| compound | system | method | remark | result |
|---|---|---|---|---|
| amorphous HfO2 surface bearing 6.7 OH groups per nm² | reaction O-[C3H9Si]* + ZrCp(NMe2)3 → O-Zr(C5H5)(NMe2)2* + [C3H9Si]NMe2 (ZrCp(NMe2)3 = (cyclopentadienyl)tris(dimethylamido)zirconium) at a full inhibitor layer of (dimethylamino)trimethylsilane (bound by SiMe3(NMe2) + H* → SiC3H9* + C2H7N; 2.5 per nm²), 1.19 nm² cell | HSE06-D3(BJ)//r2SCAN+rVV10 | not checked against measurements; a spectator ligand has slipped on or left its metal; one patch of a glass that a learned potential made | energy of the adsorbed products relative to the separated reactants 0.78 eV |
| clean Cu(111) surface | bis(cyclopentadienyl)dimethylhafnium adsorbed on a full inhibitor layer of pyridine (bound by pyridine → C5H4N* + ½ H2; 4.7 per nm²), 1.48 nm² cell | optB88-vdW//r2SCAN+rVV10 | not checked against measurements | adsorption energy for molecular (undissociated) adsorption, negative if favorable -0.77 eV |
| bare (100) face of TiN | reaction [C2H5S]* + Mo(CO)6 → [C2H5S]Mo(CO)5* + CO at a full inhibitor layer of diethyl sulfide (bound by Et2S → C2H5S* + C2H5*; 2.2 per nm²), less one molecule per cell,, 1.78 nm² cell | r2SCAN+rVV10 | not checked against measurements | energy of the adsorbed products relative to the separated reactants -0.61 eV; overall reaction energy, separated reactants to separated products -0.59 eV |
| clean Ru(0001) surface | reaction HfCp(NMe2)3 → Hf(C5H5)(NMe2)2* + NMe2* (HfCp(NMe2)3 = (cyclopentadienyl)tris(dimethylamido)hafnium) at a full inhibitor layer of octylphosphonic acid (bound by OctPO3H2 → PC8H18O3* + ½ H2; 5.7 per nm²), 1.57 nm² cell | optB88-vdW//r2SCAN+rVV10 | not checked against measurements; a surface atom is drawn up, over an unknown barrier; from a constrained structure, not a true saddle | ΔE‡ relative to the separated reactants 9.45 eV; activation energy Ea referenced to the adsorbed state 10.14 eV; transition-state energy difference between the inhibited and uninhibited surfaces (inhibited − uninhibited, each at its best site) 11.16 eV |
| methylated a-SiO2 (SiOCH model) with 2.8 Si-CH3 and 1.4 OH per nm² | reaction [C7H18NO2Si]* + Ru(tmm)(CO)3 → [C7H18NO2Si]Ru(tmm)(CO)2* + CO (Ru(tmm)(CO)3 = tricarbonyl(trimethylenemethane)ruthenium) at a full inhibitor layer of (3-aminopropyl)triethoxysilane (bound by APTES + H* → SiC7H18NO2* + C2H6O; 0.7 per nm²), 1.45 nm² cell, gas at 10 Pa | transition-state theory on ωB97M-V//r2SCAN+rVV10 | not checked against measurements; one patch of a glass that a learned potential made; the slab may have a lower form; with estimated vibrations | Arrhenius activation energy for product desorption into the gas phase at 250 °C 0.17 eV; log10 k_des (k_des in s⁻¹) for the gaseous product at 250 °C 12.4 |
| clean W(110) surface | reaction HfCl4 → HfCl3* + Cl* at a full inhibitor layer of phenol (bound by phenol → C6H5O* + ½ H2; 2.7 per nm²), less one molecule per cell,, 1.48 nm² cell | optB88-vdW//r2SCAN+rVV10 | not checked against measurements | ΔE‡ relative to the separated reactants -1.51 eV; activation energy Ea referenced to the adsorbed state 0.76 eV; transition-state energy difference between the inhibited and uninhibited surfaces (inhibited − uninhibited, each at its best site) 0.93 eV; energy of the adsorbed products relative to the separated reactants -1.70 eV |